DFT results

Crystal, Space group, System, Theory, Result
cubic Cr3Pt, #223, "double counting: fixed, bands: r2scan, kelvin: 600", "r²SCAN+DMFT at 600 K with a fixed double counting, paramagnetic", paramagnet's gap by DMFT 0.0 eV; paramagnet's largest lasting local moment along one axis by DMFT 1.00 μB; largest instantaneous local moment along one axis by DMFT 2.32 μB
hexagonal Ni2Mo3O8, #186, -, HSE06, energy of formation -1.80 eV/atom
monoclinic Li6Nb4Mn5H30(50-1) surface, #12, -, r²SCAN, surface energy 0.61 J/m2
triclinic Cs10MoAs14O3SI2, #1, -, DD-r²SCANH with spin-orbit coupling, excess of the least direct gap over the band gap by DD-r2SCANH 0.04 eV
monoclinic AlBSF4, #14, -, r²SCAN+rVV10, density 2.87 g/cm³; energy above competing phases 121 meV/atom; cohesive energy 5.19 eV/atom
orthorhombic Ca3Bi2O, #63, -, r²SCAN+rVV10, shear modulus 25.9 GPa; Young's modulus 65 GPa
YCrSbO6, P-31c, -, r²SCAN+U, computed band gap 0.18 eV
hexagonal Ni3SnTe4, #194, -, r²SCAN+rVV10, density 7.81 g/cm³; energy above competing phases -6 meV/atom; cohesive energy 3.80 eV/atom; states at Fermi level 0.44 per eV per atom
orthorhombic MnRuGa6, #65, -, r²SCAN, volume 17.0 Å³/atom
monoclinic BiCo2GaO5, #14, -, r²SCAN+U+rVV10, largest atomic moment 2.51 μB; magnetisation 0.00 T; lead of parallel spins over the best other order -13 meV per magnetic atom
monoclinic LaTaTcO6, #12, -, r²SCAN, energy of formation -2.87 eV/atom
trigonal FeCoNi2Al2, #164, -, r²SCAN, largest atomic moment 3.08 μB; magnetisation 0.00 T; size of the spin polarisation at Fermi level 0.00 %; lead of parallel spins over the best other order -13.1 meV per magnetic atom
cubic MgCr2Te4, #227, -, HSE06+D3, computed band gap 0.61 eV
tetragonal Na2BaO2, #122, -, r²SCAN, net moment 0.00 μB/atom
RhOF, Pmn21, -, r²SCAN, volume 11.1 Å³/atom
Ti5Fe2GaC5, P4/mmm, -, PBEsol, density 5.85 g/cm³; energy above competing phases 35 meV/atom; states at Fermi level 0.37 per eV per atom